First-principles data

r2SCAN molecular dynamics predicts that one impact of a neutral 50 eV Ar atom on Br-terminated Si(100)-(2×1) (one Br per dimer atom) (incident at 75° from the normal, on a line that passes 1.68 Å from Br 2.1 Å above the top and 0.29 Å from Br 2.1 Å above the top, slab at 0 K, depths below the host's highest atom, negative above it) (remark: one trajectory, not a mean) has a potential energy gain after 124.9 fs of 1.04 eV and a potential energy gain after 167.4 fs of 1.39 eV.